* adsorbed Zn cluster of size n = 4 on W(110), prior to any reaction with the substrate: GGA-PBEsol (remark: the same calculation in r2SCAN+rVV10 missed its lab check) energy of the heaped or upright form less the flat-lying form 1.14 eV